First-principles data

r²SCAN+U predicts that Ca₂MoO₄ (Pbca, orthorhombic) has a net moment of 0.00 μB per atom.
DFT-r2SCAN gives CuMg₂Ta₂O₈ (C2/c, monoclinic) a net moment of 0.08 μB per atom.
r²SCAN+rVV10 gives C₂₆H₃₂N₆NiO₈ (P1̄, triclinic) a net moment of 0.03 μB per atom.
r²SCAN+rVV10 predicts that Ba₆RhSe₂Br₃ (C2/m, monoclinic) has a net moment of 0.14 μB per atom.